DFT results

Within PBEsol, AlPt4 [P4/m] is found to have a net magnetic moment μ of 0.00 μB/atom.
the NiScB3 (010) surface [Cmcm] was studied in RPBE, where its RPBE-calculated hydrogen adsorption energy ΔE_H* equals -0.63 eV, its adsorption energy of OH calculated with the RPBE functional equals -0.43 eV and its RPBE-calculated ΔE_ads(H) − ΔE_ads(OH) equals -0.20 eV.
the Mo7CrTlRb7Sb8O48 (201) surface [Cm] (alternate slab termination, spin-restricted) was studied in r2SCAN (remark: perhaps lowered by a distortion), where its surface formation energy equals 0.89 J/m^2.
Ca2AlTaO6 [R3] was studied in r2SCAN, where its bulk elastic modulus equals 153 GPa.
Within r2SCAN+rVV10, the (100) surface of PbSeO4 [I41/amd] is found to have an ionisation energy of 7.69 eV.
Within HSE06, Rb2SrO2 [R-3m] is found to have a computed direct gap E_g^dir of 0.89 eV and a volumetric mass density of 3.62 g cm⁻³.
Ba2MnPt2 [P-3m1] was studied in r2SCAN+rVV10, where its ΔH_f equals -0.64 eV/atom.
Within r2SCAN, BeAl2C2 [P3m1] is found to have a volumetric mass density of 3.15 g cm⁻³, an energy relative to competing phases of 116 meV atom⁻¹ and a cohesive energy E_c of 5.37 eV/atom.
H_i in lanthanum orthovanadate (LaVO4) [P2_1/c] was studied in r2SCAN, against HSE06's band edges, where its depth of the donor charge transition level from the CBM equals 1.37 eV, its acceptor level above the VBM equals 4.81 eV, its deepest defect energy level (above the VBM or below the CBM, whichever is closer) equals 1.37 eV and its defect formation energy of the +1 hydrogen interstitial at the valence band edge with respect to gaseous H2 equals -2.34 eV.
AlGa4BeIr6 [P4mm] was studied in r2SCAN, where its mean atomic volume equals 13.3 Å^3/atom.
Within r2SCAN, Li3FeN2 [Ibam] is found to have a lowest antisite pair formation energy of 1.15 eV.
Within r2SCAN+rVV10, SnZnCuAgO4 [I-4] is found to have a net magnetic moment μ of 0.00 μB/atom.
magnesium metavanadate (MgV2O6) [P-3] was studied in r2SCAN, where its ΔH_f equals -2.65 eV/atom. In the lab, MgV2O6 (C2/m) shows a formation enthalpy of -526.19 kcal/mol, or -2.5353 eV/atom (298 K).
Cd4Te2SeS [Pm] was studied in r2SCAN+rVV10, where its volumetric mass density equals 5.55 g cm⁻³, its energy relative to competing phases equals 36 meV atom⁻¹ and its cohesive energy E_c equals 2.61 eV/atom.
Within r2SCAN, CaTh4N4 [P2/m] is found to have a shear modulus of elasticity of 63 GPa and an E-modulus of 160 GPa.
NaBa7Bi3Te3 [R3] was studied in r2SCAN+rVV10, where its mean atomic volume equals 40.7 Å^3/atom.
the LaI2Cl (310) surface [I4/m] was studied in r2SCAN, where its surface formation energy equals 0.15 J/m^2.
Within r2SCAN, the (01-18) surface of Ti4CoBe3 [R-3m] is found to have a work function φ of 4.06 eV.
Within r2SCAN, the Mo3LiB8 (31-2) surface [C2/m] is found to have a work function φ of 4.57 eV.
Within r2SCAN+rVV10, ZrHf3CsN5 [P6_3mc] is found to have a bulk elastic modulus of 173 GPa.
Within r2SCAN, BeSiSb2 [I-42d] is found to have an electronic part of the relative permittivity at the r²SCAN level of 12.12.
Within r2SCAN, Ca15Eu(O2)16 [C2] is found to have a ΔH_f of -2.11 eV/atom.
Ba4Bi2O [I4mm] was studied in HSE06, where its computed band gap E_g equals 1.07 eV.
La4FeAl3O12 [R-3c] was studied in r2SCAN+U, where its ΔH_f equals -3.48 eV/atom.
Mg5Pb5Ag8Li2S20 [I-4] was studied in r2SCAN, where its ΔH_f equals -0.64 eV/atom.
Al3CdLiAs4 [P-43m] was studied in r2SCAN, where its electronic part of the relative permittivity at the r²SCAN level equals 8.73.
Within r2SCAN+rVV10, the (010) surface of SiSe [Cmcm] is found to have an ionisation energy of 4.59 eV.
Within r2SCAN, sulfuric anhydride (SO3) [P2_12_12_1] is found to have a volumetric mass density of 2.38 g cm⁻³, an energy relative to competing phases of -185 meV atom⁻¹ and a cohesive energy E_c of 3.99 eV/atom. Experiment gives SO3 (gamma, Pna21) a density of 2290 kg/m³ (263 K). Experiment gives SO3 (phase not stated) a cohesive energy of 1480.8 kJ/mol, or 3.8369 eV per atom (enthalpy of atomisation at 298.15 K).
Within r2SCAN, the (30-1) surface of NbCu2Au15In2 [Pm] is found to have a surface formation energy of 0.94 J/m^2.
Ca6NiGe5 [P21/m] was studied in PBEsol, where its volumetric mass density equals 3.84 g cm⁻³, its energy relative to competing phases equals 49 meV atom⁻¹ and its DOS at the Fermi level equals 0.50 per eV per atom.
BiLiS2 [Cmme] was studied in r2SCAN, where its electronic part of the relative permittivity at the r²SCAN level equals 9.35.
Within r2SCAN+U, at the ground state's structure, Al2BeGd2CaSi2O12 [I4_1/acd] is found to have an estimated E_C − E_5d(Ce³⁺) of 0.61 eV.